FeAuZn (P4/nmm), Ni substituting for Fe, 1 in 8 by HISS => electronic density of states near the Fermi level (within about 0.4 eV) 0.270 states/eV per atom, spin polarisation of the electronic states near the Fermi level -21.09 %, M_tot per cell 20.86 μB, largest single-site spin moment (m_max) 3.240 μB
YFeSi (P4/nmm, No. 129), V_Fe^× defect, 24-atom cell by r2SCAN meta-GGA => electronic density of states near the Fermi level (within about 0.4 eV) 0.768 states/eV per atom